First-principles data

1. 2H-MoTe₂ (space group No. 194), point defect Ir_Mo, site fraction 1/8: hybrid DFT (HSE06) calculated gap between the highest occupied and lowest unoccupied levels 0.000 eV
2. Li2AuSn2 (space group I41/amd), (001) surface, 4.9 Å film: BEEF-vdW vacuum work function 3.57 eV
3. Ba₂CaS₃ (space group No. 71), (100) face, d_slab = 8.6 Å: hybrid DFT (HSE06) calculated band gap 3.13 eV
4. FeMn₅Pt₄ (space group No. 38): DFT (r2SCAN) (remark: doubtful) atomic volume 15.0 Å3/atom